Q: What does PBEsol on r²SCAN+rVV10 geometries give for the 6-cation-layer free-standing (0001) slab of hexagonal wurtzite GaN (P63mc) (2×2 surface unit cell, area 35 Å², 1 Cl⁻ added to the positively charged face and an equal number of H⁺ to the negatively charged face) (remark: not checked against measurements; unsure, as the film's gap is nearly or fully closed in r2SCAN+rVV10; without spin, though a triplet is lower in r2SCAN+rVV10; it may have no barrier to the lower form; sensitive to the arrangement of H; only metastable)?
A: The vacuum level difference between the polar faces (positive minus negative) is -0.73 eV.

Q: What does BEEF-vdW on rescaled rev-vdW-DF2 geometries give for O diffusion into the Pt(111) surface (weakest-bound atom of a 10.6 atoms/nm² O adlayer (5 per supercell), from its preferred adsorption site to its preferred subsurface site in the top 2.15 Å, others still adsorbed) (remark: not checked against measurements; the layer reconstructs the surface, and other reconstructions may be lower)?
A: The overall activation energy (no ZPE) is 1.64 eV.

Task: estimate the GGA-PBEsol result for P42/nmc tetragonal HfO₂ containing 3.12% scandium and 3.12% phosphorus on the metal sites (zero stress, one Hf₃₀ScPO₆₄ special quasirandom structure (SQS)) (remark: the same calculation in r2SCAN+rVV10 missed its lab check; the tetragonal cell is distorted, and is tetragonal only on average; the cell is held, and may deform if free; linear only in small fields).
Answer: orientationally averaged static dielectric constant, clamped cell 45.0, lowest principal low-frequency permittivity at constant strain, electronic plus ionic 23.0, intermediate principal low-frequency dielectric constant at constant strain, ionic plus electronic 54.2 and greatest principal value of the static relative permittivity tensor at zero strain change 57.6

Task: estimate the HSE result for the ruthenium interstitial in 4H-silicon carbide (μ_tot(q = +1) = 1 μB, μ_tot(q = 0) = 0 μB, q = 0 in a metastable atomic configuration) (remark: one charge is never the lowest (negative U); a lower electronic state was found; the carrier changes its orbital on the way; from an extrapolated curve; such barriers missed their lab check, and real ones can be far lower).
Answer: classical barrier for electron capture at charge state +1 (configuration-coordinate diagram) 0.02 eV

Task: estimate the r²SCAN+rVV10 result for the band of the C-H stretch of CH bonded to two C (2 modes per cell) at the reacting site after the step aniline → NHPh* + H* (aniline dissociates at a bond to H) on bare Co(0001) (0.8 nm² cell) (remark: such values missed their lab check in r2SCAN+rVV10; the product may have lower forms).
Answer: intensity-weighted average harmonic wavenumber 3069 cm⁻¹, fundamental frequency in the Morse oscillator model 2937 cm⁻¹ and harmonic frequency of the deuterated isotopologue (D replacing H) 2264 cm⁻¹

Task: estimate the RPBE//rev-vdW-DF2 result for dissociation of adsorbed SiH₂Cl₂ into SiHCl₂* and H* on Si-terminated NiSi₂(111) bearing 1.7 PF₃ per nm² (surface cell area 1.15 nm²).
Answer: E_TS − E(gas-phase reactant) 0.82 eV and change in transition-state energy from the clean surface, with both energies relative to the gas 0.04 eV

Q: What does RPBE on rescaled r²SCAN geometries give for a free-standing (111) nanofilm (thickness 1.73 nm) of purple plague (space group Fm3̄m) (15 atomic layers thick, Al surface and Au subsurface layers on each side, 0.87 Å apart before relaxation) (remark: this method missed its lab check on elements' work functions)?
A: The work function Φ is 4.30 eV.

Q: What does r²SCAN with a full core hole give for an O atom (neighbours Ga at 1.92 Å (which has 5 O), In at 2.04 Å (5 O), In at 2.13 Å (5 O)) in amorphous oxide of In and Ga in the atomic ratio 2:1 (pristine, quenched model 3, 1 eV broadening, energies calibrated against the measured ZnO peak) (remark: such values missed their lab check; a learned potential made the glass)?
A: The O K-edge absorption onset at a cross section of 0.25 Mb is 531.30 eV, the E_centroid (O K-edge XAS, 528–548 eV) is 539.01 eV, the O K-edge XANES peak energy (peak 1 of 5) is 532.6 eV, the photon energy of O K-edge absorption peak 2 of 5 is 534.7 eV, the energy of the 3rd of 5 absorption maxima at the oxygen K edge is 537.6 eV and the 4th peak energy in O K-XANES (of 5 peaks) is 539.6 eV.

Q: What does r²SCAN give for a Zn atom (bonded to 4 O; 3.83 Å from the defect) at interstitial H (charge -1; as H on metal; nearest metals Zn at 1.6 Å, In at 1.9 Å, Ga at 2.5 Å, Ga at 3.0 Å and Ga at 3.4 Å) in amorphous oxide with a metal composition of In:Ga:Zn = 1:1:2 (remark: not checked against measurements; a learned potential made the glass; usually not the lowest form at this charge; includes a lasting rearrangement of the glass; without the cell's charged background, about 0.2 eV higher per unit of positive charge; with the core hole its sign may differ)?
A: The initial-state Zn 1s core-level shift (CLS) from the mean Zn binding energy in the defect-free film is -0.34 eV and the initial-state Zn 1s core-level shift (CLS) from the same atom's binding energy in the pristine structure is -0.04 eV.

Task: estimate the one-shot HSE06 on r²SCAN+rVV10 orbitals and geometries result for a free-standing (011) film of 8 cation layers cut from polar orthorhombic (Pca21) HfO2 (polar axis c, with 2 × (F⁻ added on the positive face and O replaced by F on the negative face) per 37 Å² cell) (remark: not checked against measurements; includes the effect of the field from its faces' net charge; the bare film is only metastable; it may have no barrier to the lower form; only metastable).
Answer: energy of reaction of HF with the clean slab to give surface charges and H₂O, per charge pair (negative if downhill) -2.250 eV

Q: What does r²SCAN+rVV10 give for Hf₀.₅Zr₀.₅O₂:Sr (Pca2₁, 3.12% cation-site substitution, 1.56% of O sites vacant for charge balance) ((111) epitaxial film, biaxial strain of -1%, alloy modelled by one Zr₁₆Hf₁₅SrO₆₃ SQS, spatially uniform switching where the spacer layers turn polar and the polar layers turn into spacers) (remark: this method missed its lab check; real films switch at far lower fields)?
A: The intrinsic coercive field from the maximum slope of the switching path, forward is 11.1 MV/cm and the backward intrinsic coercive field (maximum-slope estimate from the switching path) is 8.7 MV/cm.

Q: What does r²SCAN give for a Zn atom (bonded to 4 O; 2.47 Å from the defect) at interstitial H (charge -1; as a hydroxyl; nearest metals Zn at 2.5 Å, Zn at 2.6 Å, Zn at 2.6 Å, In at 2.7 Å and In at 2.8 Å) in amorphous oxide of In and Zn in the atomic ratio 2:1 (remark: such values missed their lab check; a learned potential made the glass; it may ionize in a larger cell; metals trap two of the electrons, and in HSE06 such forms are almost never as stable as charge +1)?
A: The C_Q(⁶⁷Zn) is 38.0 MHz and the electric field gradient asymmetry parameter is 0.83.

Task: estimate the RPBE on r²SCAN geometries result for the recoil ejection of N from the surface of rearranged form of amorphous Si3N4 with NH2 and NH (kick along the outward normal to the N atom, which has 3 N-Si bonds to the surface and lies 2.80 Å below the highest atom, 1.16 nm² cell at 0 K) (remark: not checked against measurements; a learned potential made the glass).
Answer: unrelaxed binding energy of N (cost of removal as a neutral atom, all atoms fixed) 9.20 eV

Task: estimate the HSE06 on r²SCAN geometries result for a Zn atom (neighbours O at 1.90 and 1.92 Å; H at 1.65 Å; nearest metal Ga at 2.57 Å; 1.56 Å from the defect) at an O vacancy holding one H (charge 0; as H on metal; the missing O was bonded to 1 Ga and 2 Zn; nearest metals Zn at 1.6 Å, Ga at 1.9 Å, Zn at 1.9 Å, Zn at 3.1 Å and Zn at 3.5 Å) in amorphous Ga-Zn oxide (Ga:Zn = 1:5) (remark: not checked against measurements; a learned potential made the glass; it may ionize in a larger cell; the isotropic part lacks core polarization; this form is never the stable one in HSE06).
Answer: isotropic part of the ⁶⁷Zn hyperfine interaction 16.3 MHz, principal ⁶⁷Zn hyperfine coupling constant of smallest magnitude 2.9 MHz, intermediate-magnitude ⁶⁷Zn A-tensor principal component 9.2 MHz and zinc-67 principal hyperfine parameter A of largest magnitude 36.8 MHz

Task: estimate the LAK on r²SCAN geometries result for an H atom (neighbours Zn at 1.62 Å (which has 3 O), In at 1.94 Å (5 O); nearest O at 2.62 and 2.68 Å) at an O vacancy holding one H (charge -1; as H on metal; the missing O was bonded to 3 In and 1 Zn; nearest metals In at 2.1 Å, Zn at 2.3 Å, In at 2.4 Å, In at 2.4 Å and In at 3.1 Å) in amorphous oxide with a metal composition of In:Ga:Zn = 1:3:6 (remark: such values missed their lab check, which had only other elements; a learned potential made the glass; it may ionize in a larger cell; metals trap two of the electrons, and in HSE06 such forms are almost never as stable as charge +1).
Answer: ²H quadrupolar coupling constant (C_Q) 0.063 MHz and electric field gradient asymmetry parameter 0.32

Task: estimate the HSE result for an osmium substitutional on gallium in β-gallium oxide (charge +1, spin 1, on the Ga site with 6 O at a mean 2.00 Å, about Cs symmetry, nucleus: Ga with 6 O at 1.91 to 2.16 Å, 3.14 Å from the atom with the most spin, mean of 2 alike) (remark: the isotropic part lacks core polarization).
Answer: principal value of A(⁶⁹Ga) closest to zero 39.4 MHz, ⁶⁹Ga A-tensor eigenvalue of intermediate magnitude 39.4 MHz and principal value of A(⁶⁹Ga) with the greatest magnitude 43.8 MHz